Calculated properties

| compound | system | theory | remark | net growth per cycle (GPC) of Rh at 200 °C [atoms/nm²] | net growth per cycle (GPC) of Rh at 300 °C [atoms/nm²] |
|---|---|---|---|---|---|
| Rh(Me-amd)(CO)<sub>2</sub>/CH<sub>3</sub>CH<sub>2</sub>I/H<sub>2</sub> thermal ALD process for Rh on Rh(111) | doses: 10 Pa for 2 s then 100 Pa for 10 s then 100 Pa for 10 s, with 5 s purges, Me-amd: N,N'-dimethylacetamidinate | a mean-field microkinetic model on RPBE//rev-vdW-DF2 (worse than guessing on published processes) | this model missed its lab check; the model has no sink for the precursor's carbon, so any that stays limits growth; self-limited growth; not yet steady; growth that counts as self-limited may still rise with the dose | 0.25 | 2.1 |